Computed values

With r²SCAN+rVV10, we obtain for ordered PbSe0.5Te0.5(101) surface (P4/nmm) (8.4 Å film) (remark: doubtful: it includes the strain energy of another functional's geometry) a surface formation energy of 0.45 J m⁻².
With DFT-HSE06, we obtain for Ti4GaC2Se(11-20) surface (P-6m2) (4.7 Å film) (remark: doubtful: it includes the strain energy of another functional's geometry) a surface formation energy of 2.26 J m⁻².
Calculations on the (001) surface plane of Rh-Co compound RhCo4 (I4/mmm) (8.7 Å film) with DFT (LDA) (remark: doubtful: it includes the strain energy of another functional's geometry) yield a surface formation energy of 3.48 J m⁻².
With PET-OMat-S (machine-learned potential), we obtain for the (001) surface plane of Nb-W compound Nb2W (I4/mmm) (19.4 Å film) a surface formation energy of 2.28 J m⁻².
Calculations on the (11-20) surface plane of Y-Ni-In compound YNi2In (R-3m) (4.4 Å film) with MACE-MPA-0 (machine-learned potential) yield a surface formation energy of 1.01 J m⁻².
Calculations on the (10-10) surface of CoNi3 (R-3m) (4.2 Å film) with DFT-r2SCAN yield a surface formation energy of 2.51 J m⁻².
With optPBE-vdW, we obtain for CdZn4S2Te3(010) surface (Cm) (4.2 Å film) (remark: doubtful: it includes the strain energy of another functional's geometry) a surface formation energy of 0.31 J m⁻².
Calculations on the (110) surface plane of Ag-Cu-Zn compound AgCu4Zn5 (P4/mmm) (8.1 Å film) with optB88-vdW (remark: doubtful: it includes the strain energy of another functional's geometry) yield a surface formation energy of 1.50 J m⁻².